Simulation summary

Ag diffusion along the coincidence interface of Cu(111) with bcc Ta(110), matched at 14:10 surface cells, rotated by 10.2°, Ta strained by 3.1% and -2.7% by RPBE (remark: the same calculation in r2SCAN missed its lab check; an idealized interface) -> segregation energy referenced to the solute's lowest-energy site in bulk Cu (negative values favor segregation) -0.20 eV
Cl diffusion along the Σ13 (510)[001] symmetric tilt grain boundary in fcc Cu by GGA-PBEsol (remark: the same calculation in r2SCAN missed its lab check) -> segregation energy referenced to the solute's lowest-energy site in bulk Cu (negative values favor segregation) -1.44 eV